Computed values

Task: estimate the hybrid DFT (HSE06) result for Pt2SnGeSe2 (P21) (-3% biaxial strain in the (001) plane).
Answer: unit-cell edge length a 5.973 Å, unit-cell edge length b 5.945 Å, length of lattice vector c 6.319 Å, mass per unit volume 10.95 g/cm^3, mean NN distance 2.484 Å and shortest bond length from Pt to its first coordination sphere 2.460 Å

Q: What does DFT (r2SCAN) give for NiPd4Ru4 (I4/mmm)?
A: The unit-cell edge length a is 8.154 Å, the length of lattice vector c is 3.773 Å, the mass per unit volume is 11.77 g/cm^3, the mean NN distance is 2.614 Å, the shortest bond length from Ni to its first coordination sphere is 2.680 Å and the longest Ni–neighbour distance in the first coordination sphere is 2.812 Å.

Q: What does DFT (r2SCAN) give for vacancy-ordered double perovskite OsK2Br6 (-2% uniaxial strain along [111])?
A: The unit-cell edge length a is 10.31 Å, the mass per unit volume is 4.528 g/cm^3, the mean NN distance is 2.737 Å, the shortest bond length from Os to its first coordination sphere is 2.489 Å, the longest Os–neighbour distance in the first coordination sphere is 2.489 Å and the mean lateral strain ε_lat is 0.548 %.
In the lab, unstrained OsK2Br6 (K2PtCl6 type (J1_1), Fm-3m) shows a = 10.32 Å.

Q: What does DFT-PBEsol give for Al4Fe3Mn2 (P-3m1) (at 8 GPa)?
A: The unit-cell edge length a is 4.016 Å, the length of lattice vector c is 7.307 Å, the mass per unit volume is 6.270 g/cm^3, the mean NN distance is 2.360 Å, the shortest bond length from Al to its first coordination sphere is 2.382 Å and the longest Al–neighbour distance in the first coordination sphere is 2.844 Å.

Q: What does hybrid DFT (HSE06) give for Bi2Sr2O2Se3 (C2/m) (at 6 GPa)?
A: The unit-cell edge length a is 12.98 Å, the unit-cell edge length b is 3.983 Å, the length of lattice vector c is 9.144 Å, the mass per unit volume is 7.162 g/cm^3, the mean NN distance is 2.408 Å and the shortest bond length from Sr to its first coordination sphere is 2.417 Å.

Task: estimate the DFT (r2SCAN) result for ZnTiLa2Sb2O2 (P-4m2).
Answer: unit-cell edge length a 4.192 Å, length of lattice vector c 9.818 Å, mass per unit volume 6.417 g/cm^3 and mean NN distance 2.568 Å

Q: What does DFT (r2SCAN) give for Rb2Sb2SSe3 (P1)?
A: The unit-cell edge length a is 6.784 Å, the unit-cell edge length b is 6.929 Å, the length of lattice vector c is 7.152 Å, the mass per unit volume is 3.925 g/cm^3 and the mean NN distance is 2.752 Å.

Q: What does DFT-PBEsol give for Cu6Ni6Ag2Co (Fmm2) (at 2 GPa)?
A: The unit-cell edge length a is 3.610 Å, the unit-cell edge length b is 10.84 Å, the length of lattice vector c is 17.61 Å, the mass per unit volume is 9.718 g/cm^3, the mean NN distance is 2.451 Å and the shortest bond length from Ag to its first coordination sphere is 2.520 Å.

Q: What does hybrid DFT (HSE06) give for AgPS (Pnma) (at 1 GPa)?
A: The unit-cell edge length a is 11.96 Å, the unit-cell edge length b is 3.510 Å, the length of lattice vector c is 5.883 Å, the mass per unit volume is 4.597 g/cm^3, the mean NN distance is 2.179 Å and the shortest bond length from P to its first coordination sphere is 2.055 Å.

Q: What does DFT (r2SCAN) give for YRu4Si6 (I-42m) (-1.5% uniaxial strain along [110])?
A: The unit-cell edge length a is 6.293 Å, the length of lattice vector c is 8.876 Å, the mass per unit volume is 6.254 g/cm^3, the mean NN distance is 2.386 Å, the shortest bond length from Y to its first coordination sphere is 2.994 Å and the longest Y–neighbour distance in the first coordination sphere is 3.347 Å.

Q: What does DFT (r2SCAN) give for In3Ti2Hf3 (Immm)?
A: The unit-cell edge length a is 4.163 Å, the unit-cell edge length b is 4.311 Å, the length of lattice vector c is 18.18 Å, the mass per unit volume is 9.931 g/cm^3, the mean NN distance is 2.972 Å and the shortest bond length from Hf to its first coordination sphere is 2.996 Å.

Task: estimate the DFT (r2SCAN) result for Ga6AuCa (P4/mmm) (+1.5% biaxial strain in the (001) plane).
Answer: unit-cell edge length a 4.476 Å, length of lattice vector c 7.888 Å, mass per unit volume 6.887 g/cm^3, mean NN distance 2.662 Å, shortest bond length from Ca to its first coordination sphere 3.388 Å and longest Ca–neighbour distance in the first coordination sphere 3.390 Å